Relaxed structures from a DFT study of Pt on Co's site at the basal ⟨a⟩ edge dislocation in Co (P63/mmc)

They can include metastable forms and reference structures, such as a clean host or a free molecule. Learned potentials proposed many of the starting structures, and made any amorphous part.

The defect in the dipole's cell (Co743Pt, net moment 1233.8 μB), relaxed in RPBE with the first 502 atoms held:
744
Lattice="39.1538 0 0 0.0682 24.4975 2.1788 0 0 8.7151" pbc="T T T"
Co 9.427 5.296 0.511
Co 12.111 5.293 0.528
Co 6.728 5.303 0.561
Co 14.832 5.261 0.603
Co 19.924 0.987 0.742
Co 17.309 1.12 0.718
Co 14.694 1.227 0.691
Co 6.795 1.272 0.68
Co 9.428 1.291 0.673
Co 12.07 1.279 0.676
Co 25.227 4.828 0.71
Co 22.678 4.904 0.705
Co 20.113 5.01 0.694
Co 17.511 5.135 0.667
Co 25.126 0.775 0.777
Co 22.529 0.862 0.76
Co 5.88 9.446 0.857
Co 10.704 9.447 0.927
Co 8.297 9.457 0.914
Co 13.114 9.45 0.887
Co 8.098 3.301 1.234
Co 10.758 3.294 1.22
Co 16.056 3.208 1.316
Co 13.414 3.287 1.257
Co 24.245 15.09 1.342
Co 23.881 2.838 1.432
Co 21.295 2.939 1.408
Co 18.688 3.068 1.37
Co 24.046 6.899 1.417
Co 21.556 6.989 1.432
Co 24.162 10.996 1.392
Co 21.711 11.099 1.433
Co 21.816 15.221 1.413
Co 19.091 7.109 1.463
Co 16.668 7.256 1.538
Co 19.27 11.233 1.478
Co 16.831 11.371 1.524
Co 19.377 15.364 1.459
Co 2.073 15.455 1.482
Co 4.541 15.55 1.504
Co 16.923 15.485 1.489
Co 7.018 15.61 1.521
Co 9.498 15.634 1.53
Co 11.977 15.621 1.527
Co 14.454 15.571 1.511
Co 7.053 11.51 1.598
Co 9.497 11.519 1.625
Co 11.937 11.513 1.614
Co 14.385 11.471 1.573
Co 7.105 7.394 1.748
Co 14.284 7.38 1.679
Co 9.499 7.357 1.81
Co 11.901 7.366 1.789
Co 29.078 17.145 2.542
Co 26.68 17.123 2.584
Co 31.478 17.118 2.581
Co 8.084 5.301 2.708
Co 10.768 5.293 2.689
Co 13.466 5.29 2.739
Co 26.629 12.991 2.748
Co 24.3 17.139 2.715
Co 33.857 17.119 2.71
Co 16.184 5.202 2.819
Co 24.104 8.946 2.848
Co 24.179 13.047 2.793
Co 21.736 13.16 2.842
Co 21.909 17.282 2.842
Co 36.248 17.255 2.838
Co 23.828 0.813 2.948
Co 21.228 0.921 2.93
Co 18.617 1.054 2.909
Co 5.487 1.244 2.867
Co 16.001 1.18 2.883
Co 8.109 1.286 2.854
Co 10.75 1.288 2.852
Co 13.384 1.26 2.861
Co 23.953 4.862 2.887
Co 21.398 4.954 2.88
Co 18.818 5.07 2.862
Co 21.639 9.041 2.872
Co 19.189 9.169 2.905
Co 19.297 13.301 2.887
Co 16.854 13.429 2.932
Co 19.474 17.422 2.902
Co 38.682 17.392 2.898
Co 2 17.507 2.923
Co 17 17.535 2.927
Co 4.494 17.596 2.936
Co 14.507 17.618 2.94
Co 6.996 17.656 2.944
Co 9.501 17.681 2.947
Co 12.005 17.668 2.946
Co 1.774 21.559 2.94
Co 17.234 21.588 2.938
Co 4.356 21.657 2.92
Co 6.929 21.723 2.91
Co 12.077 21.736 2.91
Co 14.652 21.68 2.919
Co 9.502 21.751 2.907
Co 26.424 0.747 2.964
Co 16.754 9.315 2.956
Co 14.325 9.43 3.032
Co 4.591 13.5 2.958
Co 14.402 13.522 2.971
Co 7.047 13.562 2.987
Co 9.499 13.581 2.998
Co 11.949 13.57 2.994
Co 22.46 21.324 3.022
Co 35.703 21.3 3.024
Co 38.328 21.434 2.974
Co 19.834 21.465 2.972
Co 9.501 9.449 3.107
Co 7.091 9.462 3.068
Co 11.908 9.45 3.091
Co 25.101 21.222 3.082
Co 27.752 21.205 3.129
Co 30.413 21.201 3.13
Co 33.064 21.208 3.083
Co 6.774 3.299 3.437
Co 9.428 3.297 3.399
Co 12.088 3.293 3.412
Co 27.871 15.05 3.433
Co 17.375 3.14 3.523
Co 14.736 3.26 3.465
Co 25.459 15.054 3.483
Co 25.169 2.801 3.617
Co 22.59 2.884 3.6
Co 19.995 3.001 3.57
Co 22.799 6.94 3.602
Co 20.319 7.046 3.622
Co 22.936 11.042 3.591
Co 25.389 10.961 3.555
Co 20.49 11.164 3.634
Co 23.031 15.149 3.56
Co 20.598 15.294 3.617
Co 3.142 19.59 3.646
Co 15.861 19.616 3.647
Co 5.689 19.667 3.643
Co 8.231 19.712 3.642
Co 10.772 19.718 3.642
Co 13.314 19.685 3.644
Co 21.213 23.411 3.63
Co 18.601 23.545 3.607
Co 3.012 23.633 3.595
Co 5.606 23.722 3.579
Co 13.402 23.739 3.573
Co 15.998 23.662 3.589
Co 8.2 23.768 3.565
Co 10.802 23.773 3.561
Co 17.873 7.18 3.671
Co 18.051 11.304 3.68
Co 15.61 11.429 3.727
Co 18.152 15.428 3.654
Co 3.305 15.506 3.672
Co 15.69 15.533 3.68
Co 5.779 15.585 3.692
Co 8.258 15.627 3.706
Co 10.738 15.632 3.709
Co 13.216 15.601 3.699
Co 34.491 19.244 3.732
Co 23.664 19.266 3.73
Co 21.01 19.397 3.677
Co 37.147 19.369 3.677
Co 0.583 19.487 3.654
Co 18.421 19.517 3.656
Co 26.449 23.228 3.676
Co 29.087 23.209 3.681
Co 23.829 23.294 3.657
Co 15.473 7.331 3.782
Co 5.828 11.487 3.755
Co 8.277 11.519 3.794
Co 10.717 11.517 3.803
Co 13.16 11.499 3.775
Co 26.388 19.205 3.81
Co 29.078 19.205 3.846
Co 31.767 19.197 3.812
Co 13.095 7.382 3.925
Co 8.299 7.373 3.97
Co 10.701 7.354 3.988
Co 27.876 17.14 4.731
Co 30.28 17.137 4.73
Co 25.489 17.111 4.819
Co 32.668 17.101 4.815
Co 6.728 5.302 4.919
Co 9.427 5.296 4.868
Co 12.111 5.294 4.886
Co 25.404 13.011 4.948
Co 14.694 1.227 5.049
Co 6.795 1.272 5.037
Co 9.428 1.291 5.031
Co 12.07 1.279 5.034
Co 17.511 5.135 5.024
Co 14.831 5.261 4.96
Co 25.342 8.911 5.017
Co 22.87 8.989 5.038
Co 22.956 13.097 4.997
Co 20.517 13.23 5.044
Co 23.109 17.205 4.966
Co 35.048 17.182 4.961
Co 25.126 0.775 5.135
Co 22.529 0.862 5.118
Co 19.924 0.987 5.099
Co 17.309 1.12 5.075
Co 25.227 4.828 5.067
Co 22.678 4.904 5.063
Co 20.113 5.01 5.052
Co 20.412 9.102 5.065
Co 17.97 9.241 5.106
Co 18.077 13.368 5.088
Co 15.628 13.481 5.131
Co 37.459 17.326 5.054
Co 20.697 17.355 5.057
Co 0.76 17.452 5.092
Co 18.241 17.482 5.096
Co 3.245 17.555 5.109
Co 5.744 17.63 5.119
Co 13.257 17.647 5.123
Co 15.755 17.58 5.113
Co 8.248 17.673 5.125
Co 10.753 17.679 5.126
Co 0.477 21.499 5.134
Co 18.531 21.53 5.132
Co 3.067 21.612 5.108
Co 15.941 21.639 5.106
Co 5.642 21.695 5.093
Co 8.215 21.742 5.087
Co 10.789 21.749 5.087
Co 13.364 21.713 5.092
Co 5.88 9.446 5.214
Co 15.539 9.382 5.171
Co 13.114 9.45 5.245
Co 5.819 13.536 5.153
Co 8.274 13.576 5.174
Co 10.724 13.579 5.176
Co 13.175 13.552 5.164
Co 34.384 21.243 5.232
Co 23.78 21.263 5.231
Co 21.144 21.395 5.174
Co 37.018 21.367 5.176
Co 10.704 9.447 5.285
Co 8.297 9.457 5.272
Co 26.425 21.207 5.288
Co 29.083 21.204 5.315
Co 31.741 21.198 5.289
Co 8.099 3.301 5.591
Co 10.759 3.294 5.577
Co 13.414 3.287 5.615
Co 26.667 15.046 5.632
Co 29.075 15.052 5.604
Co 18.688 3.068 5.727
Co 16.056 3.208 5.674
Co 24.162 10.996 5.749
Co 24.245 15.089 5.7
Co 6.902 23.75 5.75
Co 9.5 23.775 5.739
Co 12.103 23.761 5.744
Co 23.881 2.838 5.789
Co 21.295 2.939 5.766
Co 24.046 6.899 5.774
Co 21.556 6.989 5.789
Co 19.091 7.109 5.82
Co 21.711 11.099 5.791
Co 19.27 11.233 5.835
Co 21.816 15.221 5.771
Co 19.377 15.364 5.816
Co 2.073 15.455 5.839
Co 16.923 15.485 5.847
Co 38.447 19.429 5.842
Co 1.865 19.542 5.828
Co 19.71 19.459 5.843
Co 4.416 19.633 5.823
Co 17.138 19.57 5.829
Co 6.96 19.694 5.821
Co 9.501 19.72 5.82
Co 12.043 19.706 5.822
Co 14.587 19.655 5.824
Co 22.522 23.348 5.822
Co 25.137 23.254 5.847
Co 19.906 23.478 5.797
Co 17.298 23.608 5.777
Co 4.309 23.683 5.766
Co 14.7 23.706 5.76
Co 16.668 7.256 5.895
Co 16.831 11.371 5.882
Co 14.385 11.471 5.93
Co 4.541 15.55 5.861
Co 7.018 15.61 5.879
Co 9.498 15.634 5.888
Co 11.977 15.621 5.884
Co 14.454 15.571 5.869
Co 22.325 19.331 5.877
Co 35.831 19.305 5.878
Co 27.766 23.214 5.859
Co 14.284 7.38 6.036
Co 7.053 11.51 5.956
Co 9.497 11.519 5.982
Co 11.937 11.513 5.972
Co 25.026 19.218 5.951
Co 27.737 19.205 6.015
Co 30.42 19.202 6.016
Co 33.129 19.204 5.953
Co 7.105 7.393 6.106
Co 11.901 7.366 6.147
Co 9.498 7.357 6.167
Co 26.68 17.123 6.941
Co 29.078 17.146 6.9
Co 31.477 17.117 6.939
Co 10.768 5.293 7.047
Co 8.084 5.301 7.065
Co 13.467 5.29 7.097
Co 26.629 12.991 7.106
Co 24.3 17.137 7.073
Co 33.857 17.12 7.067
Co 5.487 1.244 7.225
Co 16.001 1.18 7.24
Co 8.109 1.286 7.211
Co 10.75 1.288 7.21
Co 13.385 1.26 7.218
Co 23.953 4.862 7.244
Co 21.398 4.954 7.237
Co 18.818 5.07 7.22
Co 16.184 5.202 7.176
Co 24.104 8.946 7.205
Co 21.639 9.041 7.229
Co 24.179 13.047 7.151
Co 21.736 13.16 7.199
Co 19.297 13.3 7.245
Co 21.909 17.282 7.2
Co 36.248 17.255 7.195
Co 26.424 0.747 7.322
Co 23.828 0.813 7.305
Co 21.228 0.921 7.288
Co 18.617 1.054 7.266
Co 19.189 9.169 7.262
Co 16.754 9.314 7.314
Co 16.854 13.429 7.289
Co 4.591 13.5 7.315
Co 14.402 13.522 7.328
Co 7.047 13.562 7.345
Co 19.474 17.422 7.259
Co 38.682 17.392 7.256
Co 2 17.507 7.28
Co 17.001 17.535 7.285
Co 4.494 17.596 7.293
Co 14.507 17.618 7.297
Co 6.996 17.656 7.302
Co 9.501 17.681 7.305
Co 12.005 17.668 7.304
Co 38.328 21.434 7.332
Co 19.834 21.465 7.33
Co 1.774 21.558 7.298
Co 17.234 21.588 7.296
Co 4.356 21.658 7.278
Co 6.929 21.723 7.268
Co 12.077 21.736 7.267
Co 14.652 21.68 7.276
Co 9.502 21.751 7.265
Co 14.325 9.43 7.389
Co 7.091 9.461 7.426
Co 11.908 9.45 7.449
Co 9.499 13.581 7.356
Co 11.949 13.57 7.351
Co 25.101 21.222 7.439
Co 33.064 21.208 7.441
Co 22.461 21.324 7.38
Co 35.703 21.3 7.382
Co 9.501 9.449 7.464
Co 27.753 21.205 7.486
Co 30.413 21.201 7.487
Co 6.773 3.299 7.794
Co 9.428 3.296 7.756
Co 12.088 3.293 7.769
Co 14.736 3.26 7.823
Co 25.459 15.055 7.841
Co 27.871 15.051 7.79
Co 19.995 3.001 7.927
Co 17.375 3.14 7.881
Co 22.936 11.042 7.948
Co 25.389 10.961 7.912
Co 23.031 15.149 7.917
Co 5.605 23.722 7.937
Co 13.402 23.739 7.93
Co 15.998 23.662 7.947
Co 8.2 23.768 7.922
Co 10.802 23.773 7.919
Co 25.169 2.801 7.975
Co 22.59 2.884 7.958
Co 22.799 6.94 7.959
Co 20.319 7.046 7.98
Co 17.873 7.18 8.028
Co 20.49 11.164 7.992
Co 18.051 11.304 8.037
Co 20.598 15.294 7.975
Co 18.152 15.428 8.011
Co 3.305 15.506 8.03
Co 15.69 15.532 8.037
Co 5.779 15.585 8.049
Co 21.01 19.397 8.035
Co 37.147 19.368 8.035
Co 0.583 19.487 8.012
Co 18.421 19.517 8.013
Co 3.142 19.59 8.003
Co 15.861 19.616 8.005
Co 5.689 19.667 8
Co 8.231 19.712 7.999
Co 10.772 19.718 8
Co 13.314 19.685 8.001
Co 26.449 23.228 8.033
Co 29.087 23.209 8.039
Co 23.829 23.294 8.014
Co 21.214 23.411 7.987
Co 18.601 23.545 7.965
Co 3.012 23.633 7.953
Co 15.473 7.33 8.139
Co 15.61 11.429 8.085
Co 5.828 11.487 8.112
Co 13.16 11.5 8.132
Co 8.258 15.627 8.063
Co 10.738 15.632 8.067
Co 13.216 15.601 8.056
Co 34.491 19.245 8.09
Co 23.664 19.265 8.088
Co 8.276 11.519 8.152
Co 10.717 11.517 8.16
Co 26.389 19.205 8.168
Co 29.079 19.205 8.204
Co 31.768 19.196 8.169
Co 8.298 7.372 8.327
Co 10.701 7.354 8.346
Co 13.095 7.382 8.282
Co 27.876 17.14 9.089
Co 30.281 17.137 9.088
Co 25.489 17.112 9.176
Co 32.668 17.101 9.172
Co 25.404 13.012 9.306
Co 23.109 17.205 9.323
Co 35.048 17.182 9.318
Co 25.342 8.911 9.374
Co 22.87 8.989 9.395
Co 20.412 9.102 9.423
Co 22.956 13.097 9.354
Co 20.517 13.23 9.401
Co 18.077 13.368 9.446
Co 37.459 17.326 9.411
Co 20.697 17.355 9.415
Co 0.76 17.452 9.449
Co 5.642 21.695 9.45
Co 8.215 21.742 9.444
Co 10.789 21.749 9.444
Co 13.364 21.713 9.449
Co 17.97 9.241 9.464
Co 15.539 9.382 9.529
Co 5.819 13.536 9.511
Co 15.628 13.481 9.489
Co 8.274 13.576 9.531
Co 10.724 13.579 9.534
Co 13.175 13.551 9.521
Co 18.241 17.482 9.453
Co 3.245 17.555 9.466
Co 5.744 17.63 9.477
Co 13.257 17.647 9.48
Co 15.755 17.58 9.471
Co 8.248 17.673 9.482
Co 10.753 17.679 9.484
Co 21.144 21.395 9.532
Co 37.018 21.367 9.533
Co 0.477 21.499 9.492
Co 18.531 21.53 9.49
Co 3.066 21.612 9.465
Co 15.941 21.639 9.463
Co 26.425 21.207 9.645
Co 31.741 21.198 9.647
Co 34.384 21.243 9.589
Co 23.78 21.263 9.588
Co 29.083 21.204 9.672
Co 26.667 15.047 9.99
Co 29.075 15.052 9.961
Co 17.298 23.608 10.134
Co 4.309 23.683 10.124
Co 6.902 23.75 10.108
Co 14.7 23.706 10.117
Co 9.5 23.776 10.097
Co 12.103 23.761 10.102
Co 22.325 19.33 10.234
Co 35.831 19.305 10.236
Co 38.447 19.429 10.2
Co 1.865 19.542 10.185
Co 19.71 19.459 10.2
Co 4.416 19.632 10.18
Co 17.138 19.57 10.187
Co 6.96 19.694 10.178
Co 9.501 19.72 10.178
Co 12.043 19.706 10.179
Co 14.587 19.655 10.181
Co 27.766 23.214 10.216
Co 22.522 23.348 10.18
Co 25.137 23.254 10.204
Co 19.906 23.478 10.154
Co 25.026 19.219 10.308
Co 33.129 19.204 10.31
Co 27.738 19.205 10.373
Co 30.42 19.201 10.373
Co 4.016 5.225 0.642
Co 38.118 0.95 0.748
Co 1.571 1.083 0.726
Co 4.182 1.201 0.7
Co 27.764 4.784 0.712
Co 30.303 4.78 0.713
Co 32.84 4.812 0.719
Co 35.397 4.842 0.749
Co 37.965 4.98 0.711
Co 1.386 5.099 0.687
Co 27.723 0.73 0.791
Co 30.324 0.724 0.793
Co 32.921 0.755 0.782
Co 35.516 0.836 0.768
Co 2.819 3.165 1.347
Co 5.454 3.277 1.288
Co 29.028 2.747 1.448
Co 26.455 2.772 1.444
Co 31.599 2.762 1.448
Co 34.17 2.814 1.442
Co 36.764 2.905 1.425
Co 0.203 3.029 1.393
Co 26.542 6.841 1.41
Co 29.04 6.818 1.409
Co 31.539 6.833 1.412
Co 39.051 7.077 1.448
Co 26.614 10.938 1.365
Co 29.063 10.92 1.356
Co 31.512 10.932 1.364
Co 33.966 10.988 1.393
Co 36.43 11.081 1.43
Co 36.336 15.197 1.408
Co 34.032 6.883 1.47
Co 36.58 6.967 1.477
Co 2.336 7.209 1.495
Co 38.876 11.202 1.466
Co 2.162 11.334 1.507
Co 38.775 15.334 1.453
Co 4.731 7.352 1.606
Co 4.604 11.449 1.552
Co 29.069 12.982 2.728
Co 31.511 12.985 2.746
Co 2.692 5.162 2.848
Co 5.367 5.279 2.782
Co 26.578 8.887 2.83
Co 29.054 8.866 2.823
Co 31.532 8.882 2.83
Co 33.962 13.036 2.793
Co 36.408 13.14 2.839
Co 36.815 0.89 2.938
Co 0.267 1.018 2.916
Co 2.877 1.146 2.892
Co 26.495 4.801 2.889
Co 29.034 4.778 2.891
Co 31.573 4.793 2.892
Co 34.117 4.842 2.904
Co 36.679 4.927 2.9
Co 0.092 5.039 2.877
Co 34.012 8.938 2.858
Co 36.493 9.024 2.878
Co 38.952 9.137 2.893
Co 2.239 9.271 2.932
Co 38.849 13.269 2.879
Co 2.139 13.397 2.918
Co 29.023 0.722 2.973
Co 31.623 0.736 2.966
Co 34.218 0.79 2.955
Co 4.668 9.404 2.996
Co 30.277 15.048 3.431
Co 4.136 3.23 3.497
Co 27.839 10.925 3.537
Co 30.287 10.922 3.537
Co 32.69 15.045 3.48
Co 30.314 2.749 3.627
Co 27.741 2.754 3.626
Co 32.885 2.783 3.622
Co 35.465 2.857 3.609
Co 38.057 2.965 3.587
Co 1.508 3.097 3.55
Co 27.79 6.824 3.587
Co 30.29 6.821 3.587
Co 25.292 6.865 3.591
Co 32.787 6.855 3.594
Co 35.309 6.923 3.607
Co 37.818 7.02 3.615
Co 1.121 7.14 3.643
Co 32.74 10.955 3.553
Co 35.2 11.028 3.586
Co 37.654 11.14 3.625
Co 35.12 15.129 3.554
Co 37.554 15.267 3.611
Co 0.845 15.397 3.647
Co 36.956 23.381 3.636
Co 0.412 23.509 3.614
Co 3.539 7.281 3.719
Co 0.942 11.267 3.664
Co 3.381 11.397 3.708
Co 31.724 23.216 3.678
Co 34.342 23.273 3.661
Co 5.92 7.396 3.86
Co 27.849 12.984 4.912
Co 30.288 12.981 4.911
Co 32.734 13.004 4.946
Co 1.387 5.099 5.044
Co 4.016 5.225 4.999
Co 27.815 8.873 5.003
Co 30.291 8.87 5.004
Co 32.768 8.907 5.015
Co 35.254 8.976 5.033
Co 35.186 13.082 4.994
Co 37.629 13.204 5.038
Co 27.722 0.729 5.149
Co 30.323 0.724 5.149
Co 32.919 0.756 5.138
Co 35.516 0.833 5.124
Co 38.12 0.951 5.105
Co 1.572 1.084 5.082
Co 4.183 1.201 5.058
Co 27.764 4.784 5.069
Co 30.301 4.779 5.071
Co 32.838 4.81 5.069
Co 35.396 4.881 5.067
Co 37.966 4.978 5.06
Co 37.728 9.081 5.057
Co 1.022 9.203 5.09
Co 3.454 9.341 5.139
Co 0.917 13.334 5.077
Co 3.364 13.453 5.117
Co 5.454 3.277 5.646
Co 31.482 15.041 5.63
Co 2.82 3.165 5.704
Co 34.023 6.884 5.738
Co 36.592 6.97 5.745
Co 26.614 10.938 5.722
Co 29.063 10.921 5.714
Co 31.512 10.935 5.721
Co 33.97 10.989 5.743
Co 33.904 15.074 5.695
Co 29.027 2.746 5.806
Co 26.455 2.772 5.801
Co 31.6 2.759 5.805
Co 34.175 2.812 5.79
Co 36.759 2.905 5.773
Co 0.202 3.028 5.75
Co 26.541 6.84 5.767
Co 29.038 6.818 5.765
Co 31.534 6.833 5.766
Co 39.056 7.077 5.803
Co 36.428 11.081 5.78
Co 38.876 11.204 5.823
Co 36.335 15.196 5.765
Co 38.774 15.333 5.81
Co 33.035 23.237 5.85
Co 35.649 23.321 5.827
Co 38.262 23.444 5.802
Co 1.714 23.573 5.783
Co 2.338 7.209 5.852
Co 2.162 11.334 5.864
Co 4.604 11.449 5.91
Co 30.407 23.208 5.859
Co 4.732 7.352 5.963
Co 5.367 5.28 7.14
Co 29.069 12.982 7.086
Co 31.509 12.987 7.103
Co 33.96 13.036 7.148
Co 2.877 1.146 7.249
Co 26.494 4.801 7.247
Co 29.03 4.776 7.248
Co 31.564 4.788 7.249
Co 34.087 4.799 7.235
Co 36.709 4.891 7.233
Co 0.099 5.036 7.234
Co 2.694 5.162 7.205
Co 26.577 8.887 7.188
Co 29.051 8.866 7.18
Co 31.525 8.885 7.188
Co 33.991 8.974 7.191
Co 36.51 9.062 7.215
Co 36.409 13.139 7.195
Co 38.85 13.27 7.237
Co 29.023 0.722 7.33
Co 31.621 0.733 7.323
Co 34.216 0.791 7.309
Co 36.818 0.89 7.293
Co 0.269 1.015 7.272
Co 38.959 9.142 7.251
Co 2.242 9.272 7.29
Co 2.14 13.397 7.276
Co 4.669 9.404 7.354
Co 30.277 15.048 7.789
Co 32.69 15.045 7.838
Co 38.061 2.962 7.948
Co 1.509 3.095 7.908
Co 4.136 3.229 7.855
Co 27.787 6.824 7.945
Co 30.279 6.82 7.945
Co 25.291 6.865 7.949
Co 32.745 6.852 7.944
Co 27.838 10.925 7.895
Co 30.285 10.923 7.894
Co 32.737 10.957 7.913
Co 35.199 11.039 7.944
Co 35.12 15.127 7.912
Co 30.312 2.747 7.985
Co 27.741 2.754 7.983
Co 32.882 2.779 7.984
Co 35.466 2.848 7.968
Pt 35.309 6.916 7.962
Co 37.861 7.019 7.967
Co 1.133 7.14 8.003
Co 37.656 11.14 7.984
Co 0.944 11.269 8.022
Co 37.554 15.266 7.969
Co 0.846 15.397 8.005
Co 31.724 23.216 8.035
Co 34.342 23.273 8.018
Co 36.956 23.38 7.993
Co 0.412 23.509 7.971
Co 3.545 7.281 8.078
Co 3.382 11.397 8.066
Co 5.921 7.397 8.218
Co 27.85 12.984 9.27
Co 30.289 12.981 9.269
Co 32.735 13.006 9.304
Co 27.816 8.872 9.362
Co 30.293 8.869 9.362
Co 32.77 8.904 9.379
Co 35.254 9.017 9.426
Co 37.729 9.078 9.421
Co 1.021 9.202 9.447
Co 35.187 13.081 9.354
Co 37.629 13.205 9.396
Co 0.917 13.335 9.435
Co 3.454 9.341 9.497
Co 3.364 13.453 9.475
Co 31.481 15.041 9.988
Co 33.904 15.074 10.053
Co 1.714 23.573 10.141
Co 30.407 23.207 10.217
Co 33.035 23.237 10.208
Co 35.649 23.323 10.185
Co 38.262 23.444 10.161
